First-principles data

Cu$_2$SnZr [#194], (10$\bar{1}$0) surface, 11.1-Å-thick slab by r2SCAN+SOC => density of states within about 0.2 eV of the Fermi level 0.349 states/eV per atom
TiAu4Zn3 [Cmmm] by r2SCAN => volume 16.0 Å³ per atom